Simulation summary

r2SCAN on r2SCAN+rVV10 geometries run on (100) 180° DW in the tetragonal phase of Pb₀.₆₆₇Sr₀.₃₃₃TiO₃, 180-site random alloy, single realization (remark: not checked against measurements; its three steps pass no Sr) finished: mean barrier for the wall to move one step, held flat = 31 mJ/m²